At the r2SCAN on r2SCAN+rVV10 geometries level, a C atom (in C12H30N3Ti; bonded to 2 H, N and C; one of 6 alike) of the adsorbed product of the step O-H* + Ti(NEt2)4 → O-Ti(NEt2)3* + HNEt2 on hydroxylated anatase TiO2(001) slab with 4.7 terminally bound OH per nm² of surface (θ = 0.78 nm⁻²) (remark: the real surface's full reconstruction is left out; the product may have lower forms) shows a net Bader charge of the carbon atom in the ground state of 0.42 e, a Bader charge on C in the core-hole state, including the charge of the hole of -0.72 e, a core-hole-induced increase in the adsorbate's Bader electron count (overestimates CT) of 0.10 and a full span of initial-state C 1s XPS shifts within the set of like atoms (highest − lowest) of 0.09 eV.
At the r2SCAN on r2SCAN+rVV10 geometries level, a C atom (bonded to 3 H and N; C-N 1.45 Å; one of 4 alike) of intact adsorbed ZrCp(NMe2)3 on F/Si(100)-(2×1) (1 ML, one F per dimer atom) (θ = 0.85 nm⁻²) (remark: at best metastable, as a reacted form is lower) shows a net Bader charge of the carbon atom in the ground state of 0.33 e, a Bader charge on C in the core-hole state, including the charge of the hole of -0.75 e, a core-hole-induced increase in the adsorbate's Bader electron count (overestimates CT) of 0.12 and a full span of initial-state C 1s XPS shifts within the set of like atoms (highest − lowest) of 0.48 eV.